{"formula": "orthorhombic PdSn", "case": "+0.5% biaxial strain in the (010) plane", "xc": "PW91", "density of states within about 0.2 eV of the Fermi level [states/eV per atom]": 0.240}
{"formula": "Ag-Al compound Ag₂Al₃", "sg": "P3̄m1, trigonal", "case": "-4.5% uniaxial strain along [0001]", "xc": "PBE", "density of states within about 0.2 eV of the Fermi level [states/eV per atom]": 0.365, "energy relative to the unstrained cell [meV/atom]": 16.43, "uniaxial stress, positive in tension [GPa]": -6.988}
{"formula": "Ir-Pt compound IrPt₃", "sg": "P4/mmm, tetragonal", "case": "+2.4% shear strain between [100] and [001]", "xc": "PBE", "density of states within about 0.2 eV of the Fermi level [states/eV per atom]": 1.702, "energy relative to the unstrained cell [meV/atom]": 2.842, "shear stress [GPa]": 2.474}
{"formula": "AuTe₂I", "sg": "Pmma, orthorhombic", "case": "-2.4% biaxial strain in the (001) plane", "xc": "r2SCAN", "remark": "doubtful", "density of states within about 0.2 eV of the Fermi level [states/eV per atom]": 0.079}
{"formula": "FePSe3", "sg": "R-3", "case": "-2.4% biaxial strain in the (0001) plane", "xc": "vdW-DF-cx", "remark": "doubtful", "density of states within about 0.2 eV of the Fermi level [states/eV per atom]": 0.518}
{"formula": "TiTaSi₄ (titanium tantalum silicide)", "sg": "F222, orthorhombic", "xc": "vdW-DF-C09", "density of states within about 0.2 eV of the Fermi level [states/eV per atom]": 0.262}
{"formula": "TiMoN2", "sg": "P-6m2", "case": "on the lattice of HfMoN2", "xc": "r2SCAN", "density of states within about 0.2 eV of the Fermi level [states/eV per atom]": 0.470, "mean Fermi velocity [10⁵ m/s]": 3.807}
{"formula": "L12 VRh₃", "xc": "LDA", "density of states within about 0.2 eV of the Fermi level [states/eV per atom]": 0.587, "mean Fermi velocity [10⁵ m/s]": 4.938}
{"formula": "MoP (molybdenum phosphide)", "sg": "P6̄m2, hexagonal", "case": "-2% biaxial strain in the (0001) plane", "xc": "PBEsol", "density of states within about 0.2 eV of the Fermi level [states/eV per atom]": 0.352, "mean Fermi velocity [10⁵ m/s]": 6.759, "energy relative to the unstrained cell [meV/atom]": 14.81, "mean in-plane stress, positive in tension [GPa]": -8.322}
{"formula": "SrCaPb₂O₆ (strontium calcium lead oxide)", "sg": "P4/mmm, tetragonal", "xc": "PBE", "remark": "doubtful", "density of states within about 0.2 eV of the Fermi level [states/eV per atom]": 0.077}
{"formula": "Fe-Pt-Ni compound Fe₂PtNi₂", "sg": "R3̄m, rhombohedral", "case": "on the lattice of Fe2CoNi2", "xc": "PBEsol", "density of states within about 0.2 eV of the Fermi level [states/eV per atom]": 0.886, "spin polarisation near the Fermi level [%]": -18.83, "largest spin moment on one atom [μB]": 2.448}
{"formula": "fcc Cu", "expt.": "shear modulus 48.3 GPa (293 K, 99.9% purity), Young's modulus 120 GPa (fcc), C11 168 GPa (fcc, single crystal), C12 121 GPa (fcc, single crystal)", "xc": "PBEsol", "density of states within about 0.2 eV of the Fermi level [states/eV per atom]": 0.298, "mean Fermi velocity [10⁵ m/s]": 10.94, "shear modulus (Hill average) [GPa]": 58.32, "Young's modulus (Hill average) [GPa]": 156.5, "elastic constant C11 [GPa]": 204.3, "elastic constant C12 [GPa]": 144.9}
{"formula": "Ti-Al compound TiAl", "sg": "R3̄m, rhombohedral", "xc": "LAK", "density of states within about 0.2 eV of the Fermi level [states/eV per atom]": 1.001, "mean Fermi velocity [10⁵ m/s]": 3.034}
{"formula": "PtNiTe₂ (platinum nickel telluride)", "sg": "P3̄m1, trigonal", "case": "-0.75% uniaxial strain along [1-100]", "xc": "PBE", "density of states within about 0.2 eV of the Fermi level [states/eV per atom]": 0.644, "energy relative to the unstrained cell [meV/atom]": 0.193, "uniaxial stress, positive in tension [GPa]": -0.438}
{"formula": "ScPdSn", "sg": "F-43m", "xc": "r2SCAN+rVV10", "density of states within about 0.2 eV of the Fermi level [states/eV per atom]": 0.858, "mean Fermi velocity [10⁵ m/s]": 3.724}
{"formula": "In2SbAlAs4", "sg": "P3m1", "case": "on the lattice of In2GaAlAs4", "xc": "PBEsol", "density of states within about 0.2 eV of the Fermi level [states/eV per atom]": 0.245}
{"formula": "SnCdSeTe", "sg": "Pm", "case": "on the lattice of SnGeSeTe", "xc": "PBEsol", "density of states within about 0.2 eV of the Fermi level [states/eV per atom]": 0.162, "mean Fermi velocity [10⁵ m/s]": 7.047}
{"formula": "TiTaNbN₃ (titanium tantalum niobium nitride)", "sg": "Imm2, orthorhombic", "case": "+3.6% biaxial strain in the (010) plane", "xc": "rSCAN", "density of states within about 0.2 eV of the Fermi level [states/eV per atom]": 0.313}
{"formula": "Ag₂HgGe (silver mercury germanide)", "sg": "F4̄3m, cubic", "xc": "PBE+D3(BJ)", "density of states within about 0.2 eV of the Fermi level [states/eV per atom]": 0.421, "mean Fermi velocity [10⁵ m/s]": 8.586}
{"formula": "Heusler Cu₂NiSn", "xc": "r2SCAN", "density of states within about 0.2 eV of the Fermi level [states/eV per atom]": 0.404, "mean Fermi velocity [10⁵ m/s]": 7.945}
{"formula": "W-Pt-Ni compound W₂PtNi", "sg": "Pmmm, orthorhombic", "xc": "PBEsol", "density of states within about 0.2 eV of the Fermi level [states/eV per atom]": 0.798, "mean Fermi velocity [10⁵ m/s]": 3.557}
{"formula": "Mg-Tl-Al compound Mg₂TlAl", "sg": "F4̄3m, cubic", "case": "on the lattice of Mg2TlIn", "xc": "PBEsol+D3", "density of states within about 0.2 eV of the Fermi level [states/eV per atom]": 0.427}
{"formula": "Ba2FeNbO6", "sg": "P4/mmm", "case": "started as P4/mmm", "xc": "SCAN", "remark": "not the ground state", "density of states within about 0.2 eV of the Fermi level [states/eV per atom]": 0.150, "spin polarisation near the Fermi level [%]": -55.61, "largest spin moment on one atom [μB]": 4.003}
{"formula": "LaZn₂InAs (lanthanum zinc indium arsenide)", "sg": "P4/nmm, tetragonal", "xc": "PBEsol", "density of states within about 0.2 eV of the Fermi level [states/eV per atom]": 0.355}
{"formula": "Ni₆GeSi", "sg": "P4/mmm, tetragonal", "case": "+2% biaxial strain in the (001) plane", "xc": "r2SCAN", "remark": "doubtful: the average over energy may be far from the value at the Fermi level itself, and can even change the other way", "density of states within about 0.2 eV of the Fermi level [states/eV per atom]": 0.468}
{"formula": "CuNi", "sg": "P-6m2", "xc": "PBEsol", "remark": "doubtful", "density of states within about 0.2 eV of the Fermi level [states/eV per atom]": 0.897, "spin polarisation near the Fermi level [%]": -15.78, "largest spin moment on one atom [μB]": 0.114}
{"formula": "Cs₂PdF₄ (cesium palladium fluoride)", "sg": "I4/mmm, tetragonal", "xc": "LDA", "density of states within about 0.2 eV of the Fermi level [states/eV per atom]": 0.234}
{"formula": "WHfSTe₃", "case": "two-dimensional structure", "xc": "PBEsol", "density of states within about 0.2 eV of the Fermi level [states/eV per atom]": 0.471, "mean in-plane Young's modulus of the sheet [N/m]": 59.95}
{"formula": "Mn₃FeSi₄ (manganese iron silicide)", "sg": "R3, rhombohedral", "case": "+1.5% shear strain between [0001] and [11-20]", "xc": "LDA", "density of states within about 0.2 eV of the Fermi level [states/eV per atom]": 1.016, "energy relative to the unstrained cell [meV/atom]": 1.062, "shear stress [GPa]": 2.094}
{"formula": "PbSiGe₂", "sg": "P4̄m2, tetragonal", "case": "-1% biaxial strain in the (001) plane", "xc": "PBEsol", "density of states within about 0.2 eV of the Fermi level [states/eV per atom]": 0.099, "energy relative to the unstrained cell [meV/atom]": 1.590, "mean in-plane stress, positive in tension [GPa]": -0.943}
{"formula": "Bi₂GaInSe₆ (bismuth gallium indium selenide)", "sg": "P6̄m2, hexagonal", "xc": "PBEsol", "remark": "doubtful", "density of states within about 0.2 eV of the Fermi level [states/eV per atom]": 0.094}
{"formula": "PtHgSi (platinum mercury silicide)", "sg": "F4̄3m, cubic", "xc": "r2SCAN", "density of states within about 0.2 eV of the Fermi level [states/eV per atom]": 0.472, "mean Fermi velocity [10⁵ m/s]": 8.701}